Calculated properties

LAK on r2SCAN geometries run on amorphous In-Ga oxide (In:Ga = 1:5), O atom (bonded to 3 Ga; 2.68 Å from the defect) at an O vacancy (charge +2; the missing O was bonded to 3 Ga; nearest metals Ga at 2.0 Å, Ga at 2.0 Å, Ga at 2.3 Å, Ga at 2.8 Å and Ga at 3.0 Å) (remark: such values missed their lab check; a learned potential made the glass) finished: ¹⁷O quadrupolar coupling constant C_Q = 5.88 MHz
r²SCAN run on amorphous In-Ga-Zn oxide (In:Ga:Zn = 2:1:2), O atom (bonded to 1 In and 3 Zn at 1.93 to 2.23 Å), defect-free, quenched sample 7 (remark: such values missed their lab check; a learned potential made the glass) finished: ¹⁷O quadrupolar coupling constant C_Q = -1.69 MHz, quadrupole asymmetry parameter η = 0.63
LAK on r2SCAN geometries run on a-In–Ga–Zn–O with cation ratio In:Ga:Zn = 1:3:6, O atom (bonded to 2 Ga and 1 Zn; 3.31 Å from the defect) at interstitial H (charge -1; as H on metal; nearest metals Zn at 1.6 Å, Zn at 1.7 Å, Zn at 2.8 Å, Zn at 2.8 Å and Ga at 2.9 Å) (remark: such values missed their lab check; a learned potential made the glass; usually not the lowest form at this charge; includes a lasting rearrangement of the glass; the sign means little, as η is near 1) finished: ¹⁷O quadrupolar coupling constant C_Q = 4.01 MHz
LAK on r2SCAN geometries run on amorphous In-Zn-O with In:Zn = 1:2, O atom (bonded to 2 In and 2 Zn; 2.88 Å from the defect) at an O vacancy (charge +2; the missing O was bonded to 1 In and 3 Zn; nearest metals Zn at 2.1 Å, Zn at 2.3 Å, In at 2.6 Å, Zn at 2.9 Å and Zn at 2.9 Å) (remark: such values missed their lab check; a learned potential made the glass; the sign means little, as η is near 1) finished: ¹⁷O quadrupolar coupling constant C_Q = 1.83 MHz
LAK on r2SCAN geometries run on a-In–Ga–Zn–O with cation ratio In:Ga:Zn = 3:2:1, O atom (bonded to 1 In and 2 Ga; 2.98 Å from the defect) at an O vacancy (charge +2; the missing O was bonded to 1 In, 1 Ga and 1 Zn; nearest metals Ga at 2.1 Å, Zn at 2.1 Å, In at 2.2 Å, Ga at 3.1 Å and Ga at 3.3 Å) (remark: such values missed their lab check; a learned potential made the glass) finished: ¹⁷O quadrupolar coupling constant C_Q = 4.11 MHz
HSE06 on r2SCAN geometries run on amorphous In-Ga-Zn oxide (In:Ga:Zn = 1:4:1), O atom (bonded to 3 Ga; 3.74 Å from the defect) at an O vacancy holding two H (charge +2; as one H on metal and a hydroxyl; the missing O was bonded to 2 Ga and 1 Zn; nearest metals Ga at 1.9 Å, Ga at 2.2 Å, Zn at 2.6 Å, Ga at 3.0 Å and Ga at 3.6 Å) (remark: such values missed their lab check; a learned potential made the glass) finished: ¹⁷O quadrupolar coupling constant C_Q = 5.54 MHz
LAK on r2SCAN geometries run on amorphous In-Zn-O with In:Zn = 2:1, O atom (bonded to 2 In and 1 Zn; 2.63 Å from the defect) at an O vacancy holding one H (charge +1; as H on metal; the missing O was bonded to 3 In and 1 Zn; nearest metals In at 2.1 Å, Zn at 2.4 Å, In at 2.6 Å, In at 2.7 Å and In at 3.0 Å) (remark: such values missed their lab check; a learned potential made the glass; includes a lasting rearrangement of the glass) finished: ¹⁷O quadrupolar coupling constant C_Q = -2.33 MHz
LAK on r2SCAN geometries run on amorphous In-Ga-O with In:Ga = 3:1, O atom (bonded to 2 In and 1 Ga; 3.63 Å from the defect) at an O vacancy holding two H (charge +2; as one H on metal and a hydroxyl; the missing O was bonded to 3 In and 1 Ga; nearest metals Ga at 2.0 Å, In at 2.1 Å, In at 2.2 Å, In at 2.4 Å and In at 3.6 Å) (remark: such values missed their lab check; a learned potential made the glass) finished: ¹⁷O quadrupolar coupling constant C_Q = 5.37 MHz
r²SCAN run on a-In–Ga–Zn–O with cation ratio In:Ga:Zn = 1:2:1, O atom (bonded to 1 Ga and 3 Zn at 1.89 to 2.12 Å), no defects, quench #5 (remark: such values missed their lab check; a learned potential made the glass) finished: ¹⁷O quadrupolar coupling constant C_Q = -3.24 MHz, quadrupole asymmetry parameter η = 0.56
r²SCAN run on amorphous In-Zn-O with In:Zn = 5:1, O atom (bonded to 3 In and 1 Zn; 2.79 Å from the defect) at an O vacancy holding two H (charge 0; as two H on metals; the missing O was bonded to 3 In; nearest metals In at 2.0 Å, In at 2.1 Å, In at 2.2 Å, In at 3.3 Å and Zn at 3.3 Å) (remark: such values missed their lab check; a learned potential made the glass) finished: ¹⁷O quadrupolar coupling constant C_Q = 2.85 MHz, quadrupole asymmetry parameter η = 0.21
HSE06 on r2SCAN geometries run on amorphous In-Ga-O with In:Ga = 1:1, O atom (bonded to 2 In and 1 Ga; 2.71 Å from the defect) at an O vacancy (charge +2; the missing O was bonded to 3 In and 1 Ga; nearest metals In at 2.4 Å, In at 2.5 Å, Ga at 2.7 Å, In at 2.7 Å and Ga at 3.2 Å) (remark: such values missed their lab check; a learned potential made the glass; the structure isn't a minimum in HSE06) finished: ¹⁷O quadrupolar coupling constant C_Q = 4.27 MHz
HSE06 on r2SCAN geometries run on InGaZnO4 in the amorphous phase, O atom (bonded to 2 In and 2 Zn; 2.48 Å from the defect) at an O vacancy holding one H (charge -1; as H on metal; the missing O was bonded to 2 In and 1 Zn; nearest metals In at 1.8 Å, In at 1.9 Å, Zn at 2.2 Å, Ga at 2.8 Å and Ga at 3.0 Å) (remark: such values missed their lab check; a learned potential made the glass; the structure isn't a minimum in HSE06; it may ionize in a larger cell; metals trap two of the electrons, and in HSE06 such forms are almost never as stable as charge +1) finished: ¹⁷O quadrupolar coupling constant C_Q = -3.01 MHz